LiIrO2 (lithium iridium oxide) (#166)
functional: DFT (r2SCAN)
shear modulus of elasticity: 38 GPa
elastic modulus (E): 104 GPa

KBa2MgMn4As5 (#99)
functional: r2SCAN+rVV10
shear modulus of elasticity: 27 GPa
elastic modulus (E): 68 GPa